Fe3CoPt4 in P4/mmm by N12 => average DOS within approximately ±0.2 eV of the Fermi level 0.790 states/eV per atom, spin polarisation near the Fermi level -51.23 %, largest local spin magnetic moment μ_spin 2.757 μ_B